We ran transition-state theory on HSE06-D3(BJ)//r2SCAN+rVV10 on the reaction O-[C3H9Si]* + MoCl5 → O-MoCl4* + [C3H9Si]Cl at a full inhibitor layer of (dimethylamino)trimethylsilane (bound by SiMe3(NMe2) + H* → SiC3H9* + C2H7N; 2.8 per nm²) on a-SiO2 with a surface OH coverage of 4.1 per nm² (1.45 nm² supercell, gas pressure 10 Pa) (remark: not checked against measurements; one patch of a glass that a learned potential made; the slab has a lower form; with estimated vibrations) and found that its Arrhenius activation energy at 400 °C, relative to the adsorbed state is 1.72 eV, its log10 of the rate constant from the adsorbed state in s⁻¹ at 400 °C is -0.7, its log10(k_rev/s⁻¹) at 400 °C is 2.8 and its log10 of the reaction probability per impingement at T = 400 °C is -12.8.